DFT results

* the aqueous equilibrium [CrO2(O2)(H2O)] ⇌ [CrO2(O2)(OH)]⁻ + H⁺, ligand, in any protonation state: peroxide: DLPNO-CCSD(T)/CBS//B3LYP-D4 plus ωB97M-V/SMD solvation with no outer waters and a literature proton hydration energy (remark: the same calculation in ωB97M-V/SMD missed its lab check; the method's mean absolute error on like measurements is 4.4 log units; a large T1 diagnostic) dissociation constant (pKa, 25 °C) -0.3
* orthorhombic Si₂N₂O (Cmc2₁, orthorhombic), vacancy-H pair (V_N–Hᵢ), charge -1, spin 1/2, about C1 symmetry, nucleus: Si with 1 H at 1.54 Å, 1 O at 1.66 Å and 2 N at 1.78 to 1.81 Å, with the most spin: PBEsol on HSE06 geometries (remark: this charge is never the stable one; the isotropic part lacks core polarization) ²⁹Si Fermi contact term -342 MHz, anisotropic ²⁹Si hyperfine constant b (A∥ = a + 2b) -21.9 MHz
* B-substituted wurtzite AlN (4.17% cation-site substitution), (0001) film with εxx = εyy = 0% in the film plane, one Al₄₆B₂N₄₈ SQS supercell, all dipoles reversed together via the layered hexagonal structure: PBEsol (remark: the same calculation in r2SCAN+rVV10 missed its lab check; real films switch at far lower fields) intrinsic coercive field for forward switching, from the steepest slope of the energy path 34.9 MV/cm, intrinsic Ec from the steepest slope of the path (backward) 34.9 MV/cm
* hydroxylated m-HfO₂(-111) with terminal and bridging OH coverages of 2.3 and 2.3 nm⁻², C atom (bonded to 3 H and Al, and to Hf of the surface) of intact adsorbed AlMe2(OiPr), 0.76 nm⁻² coverage: r2SCAN ΔSCF on r2SCAN+rVV10 geometries (remark: its lab check passed, but had no case like this) C 1s binding energy (referenced to the vacuum level of the adsorbate-free surface, calibrated to one measured line) 288.12 eV
* AlN(0001) with a mixed 3:1 NH₂:NH₃ termination, one group on every top Al atom, reaction N-H* + MoO2Br2 → N-MoOBr2(OH)*, cell footprint 1.00 nm²: r2SCAN+rVV10 (remark: this method missed its lab check on barriers; a lower path may exist; a proton moves first, over the path's highest saddle; includes a surface proton's move; other bonds change too; the polar slab has an unscreened field) activation barrier relative to the adsorbed state 0.17 eV
* the reaction SiH2OC(CH3)(CHC(CH3)(O))* → SiHOC(CH3)(CHC(CH3)(O))* + H* on Si-terminated PtSi(011) (axes b < a < c): r2SCAN+rVV10//rev-vdW-DF2 (remark: the same calculation in rev-vdW-DF2 missed its lab check; an earlier saddle may be higher; no saddle was found on the path; the top lies below the separated reactants or products) E_max(proposed path) − E(adsorbed reactant) -0.10 eV
* B1 MgO, Mg-site Nb, under the most favourable growth conditions for the dopant, Δμ_Nb = 0 eV and Δμ_Mg = -1.46 eV relative to the elemental phases: r2SCAN with HSE06 band edges (remark: an unsure finite-size correction; not checked against measurements) formation energy at the VBM for charge state +3 -8.21 eV
* amorphous In-Ga-Zn oxide (In:Ga:Zn = 3:1:1), O atom (bonded to 2 In and 2 Zn at 2.01 to 2.21 Å), defect-free, quenched sample 2: HSE06 on r2SCAN geometries (remark: such values missed their lab check; a learned potential made the glass) oxygen-17 quadrupolar coupling C_Q -2.50 MHz
* gaseous ScI2(OH), name: hydroxodiiodoscandium: ωB97M-V//ωB97X-D3(BJ) (remark: not checked against measurements; probably a little low, as the bonds to iodine come out too short) vertical electron affinity (VEA) 1.33 eV, negative-ion vertical detachment energy 1.81 eV
* amorphous gallium-zinc oxide (1:2 Ga:Zn), Zn atom (neighbours O at 1.87, 1.89 and 1.97 Å; nearest metal Zn at 2.87 Å; 1.81 Å from the defect) at an O vacancy (charge +1; the missing O was bonded to 1 Ga and 3 Zn; nearest metals Ga at 1.7 Å, Zn at 1.8 Å, Zn at 2.6 Å, Zn at 2.6 Å and Zn at 3.5 Å): r2SCAN (remark: not checked against measurements; a learned potential made the glass; the isotropic part lacks core polarization; this form is never the stable one in HSE06) ⁶⁷Zn Fermi contact coupling constant 39.1 MHz, zinc-67 principal hyperfine parameter A of smallest magnitude 29.9 MHz, principal ⁶⁷Zn hyperfine coupling constant of intermediate magnitude 34.4 MHz, principal value of A(⁶⁷Zn) with the largest magnitude 53.1 MHz
* 6-layer MoS₂ with AbA BcB CaC AbA BcB CaC stacking, site order: bottom to top, uppercase = anion: r2SCAN+rVV10 vdW gap d_vdW between layers 1 and 2 from the bottom (atomic plane to atomic plane) 3.104 angstrom, vdW gap d_vdW between layers 2 and 3 from the bottom (atomic plane to atomic plane) 3.094 angstrom, vdW gap d_vdW between layers 3 and 4 from the bottom (atomic plane to atomic plane) 3.092 angstrom, vdW gap d_vdW between layers 4 and 5 from the bottom (atomic plane to atomic plane) 3.095 angstrom, vdW gap d_vdW between layers 5 and 6 from the bottom (atomic plane to atomic plane) 3.104 angstrom
* amorphous SiCN:H with a hydrogen content of 21 at.% (simulation cell Si₄₆N₃₂C₂₆H₂₈), reaction Si-N + NH3 → Si-NH2 + H-N of one molecule with one Si-N bond, one representative bond, length 1.86 Å, reacting Si center with 2 N and 2 C neighbors, departing N with 3 Si at 117° and 128° relative to the bond: PBE0-D3(BJ) on r2SCAN+rVV10 geometries (remark: the same calculation in r2SCAN+rVV10 missed its lab check on reaction energies; the glass is a bond-switching model; other bonds change too; this glass's gap and easiest reactions may be those of defects; counted from a lower form of the glass) net reaction energy E_rxn (reference: molecule in vacuum and empty glass matrix, negative values favorable) 0.91 eV
* bare Ru(0001), reaction benzotriazole → C6H4N3* + H* (by N-H scission), 1.01 nm² cell, gas at 10 Pa: transition-state theory on optB88-vdW//r2SCAN+rVV10 (remark: r2SCAN+rVV10 missed its lab check on sticking probabilities; with estimated vibrations) log10 of the forward rate constant from the adsorbed state (s⁻¹) at 250 °C 7.0
* an O vacancy in amorphous Ga-Zn oxide (Ga:Zn = 5:1), 174-atom sample no. 7: r2SCAN (remark: a learned potential made the glass; not checked against measurements) average energy across every O site after local relaxation only, relative to the most stable form found, +2 charge state 1.69 eV, standard deviation of the energy among all O sites at charge state +2 after local relaxation only 0.77 eV
* SiGe (F-43m), recoiling Si atom, bonded to 4 Ge, 144-atom cell at 0 K, kicked about 3° off [110], 38° from pointing at a bonded neighbour, on a line that passes 0.2 Å from the Si atom 3.9 Å ahead: r2SCAN molecular dynamics peak kinetic energy of any non-PKA atom (6.91 eV recoil) 1.6 eV, peak kinetic energy of any non-PKA atom (8.29 eV recoil) 1.6 eV, peak kinetic energy of any non-PKA atom (9.95 eV recoil) 1.8 eV, peak kinetic energy of any non-PKA atom (11.9 eV recoil) 2.5 eV, peak kinetic energy of any non-PKA atom (14.3 eV recoil) 1.9 eV, peak kinetic energy of any non-PKA atom (17.2 eV recoil) 2.2 eV
* clean (001)-oriented C54 TiSi₂ surface, surface Ti atom (bonded to 7 Si, and to F of the adsorbate; 0.2 Å above the adsorbate-free surface's top heavy atom; one of 2 alike) beside reacted XeF2 (split into Xe (on Ti) and 2 × F (on Ti)), 0.64 nm⁻² coverage: r2SCAN+rVV10 (remark: the thin slab distorts; the surface is metastable, as it has a lower form; other products may be lower) Ti-Si bond length (min) 2.64 angstrom, longest Ti–Si bond length 2.85 angstrom, bond length between surface Ti and adsorbate F 1.79 angstrom